First-principles data

- Ge–O bond cleavage in Ge(OH)$_2$F-OGe(OH)$_3$ (a cluster model of GeO$_2$) by HF$_2$⁻ in aqueous solution, with 3 extra explicit water molecules and 1 M etchant, via an associative route: ωB97M-V/SMD//B3LYP-D4 (remark: this method missed its lab check; in ωB97M-V/SMD it lies below a neighboring minimum, so is no barrier from that side) ΔG(separated reactants → H-transfer TS3) at 25 °C -20.6 kJ mol⁻¹
- silicon nitride wet-etch step in which H2O cleaves the Si-N bond of the model cluster Si(NHSiH$_3$)(NH$_2$)$_2$-NHSiH$_3$ in aqueous solution, associative reaction in pure water with 3 more waters included explicitly: r2SCAN-D4/SMD//B3LYP-D4 (remark: this method missed its lab check; in ωB97M-V/SMD it lies below a neighboring minimum, so is no barrier from that side) ΔG(separated reactants → H-transfer TS3) at 25 °C 17.8 kJ mol⁻¹, Gibbs free energy of the fourth transition state (Si-N bond cleavage) relative to the separated reactants at 25 °C 8.9 kJ mol⁻¹
- the aqueous oxidation of the Ge-S bond of GeH2(OH)-SGeH3 (a cluster model of GeS2) by Br2, 3 further explicit waters, etchant at 1 mol/L, multistep oxidation: PBE0-D3(BJ)/SMD//B3LYP-D4 (remark: this method missed its lab check; in ωB97M-V/SMD it lies below a neighboring minimum, so is no barrier from that side) ΔG(separated reactants → H-transfer TS3) at 25 °C -35.4 kJ mol⁻¹
- breaking of the Si-N bond by F⁻(aq) in silicon nitride modeled as the cluster Si(OH)$_3$-NH$_2$, with 2 extra explicit water molecules and 1 M etchant, via an associative route: DLPNO-CCSD(T)/CBS//B3LYP-D4 plus ωB97M-V/SMD solvation (remark: this method missed its lab check; in ωB97M-V/SMD it lies below a neighboring minimum, so is no barrier from that side) ΔG(separated reactants → H-transfer TS3) at 25 °C 20.5 kJ mol⁻¹
- HF attack on a SiF$_3$-OSi(OH)$_3$ cluster representing SiO$_2$ with Si–O bond rupture in aqueous medium, with 3 extra explicit water molecules and 1 M etchant, via an associative route: ωB97M-V/SMD//B3LYP-D4 (remark: this method missed its lab check; in ωB97M-V/SMD it lies below a neighboring minimum, so is no barrier from that side) ΔG(separated reactants → H-transfer TS3) at 25 °C -1.4 kJ mol⁻¹
- Si–O bond-breaking reaction in the etching of SiO$_2$ by aqueous HF$_2$⁻ with NH$_4$⁺, modeled by the SiF$_3$-OSi(OH)$_3$ cluster, associative mechanism, 3 additional explicit waters, preformed etchant complex at 1 mol/L: ωB97M-V/SMD//B3LYP-D4 (remark: this method missed its lab check; in ωB97M-V/SMD it lies below a neighboring minimum, so is no barrier from that side) ΔG(separated reactants → H-transfer TS3) at 25 °C -34.5 kJ mol⁻¹
- Ga–N bond cleavage in Ga(OH)$_2$(H$_2$O)-NHGa(OH)$_2$(H$_2$O) (GaN cluster model) by two HF molecules in aqueous solution, route starting with metal binding of the new group, in 1 M pre-associated etchant with 3 extra explicit solvent waters: LC-ωPBE-D3(BJ)/SMD//B3LYP-D4 (remark: this method missed its lab check; no saddle was found, so a constrained structure stands in for it; includes the metal's uptake of water; the metal may hold too few waters; forms with a further bridge, which can be much lower, were left out) G(TS3, Ga-N breaking + H transfer) − G(separated reactants) at 25 °C 15.4 kJ mol⁻¹
- the aqueous cleavage of the Si-N bond of Si(OH)2-NH in the ring Si(OH)2NH(SiH2NH)2 (a cluster model of silicon nitride) by HF with H3O⁺, 3 further explicit waters, etchant at 1 mol/L, its parts already together, associative path: LC-ωPBE-D3(BJ)/SMD//B3LYP-D4 (remark: this method missed its lab check; no saddle was found, so a constrained structure stands in for it) TS3 free energy vs. free reactants (Si-N bond rupture, 25 °C) -15.0 kJ mol⁻¹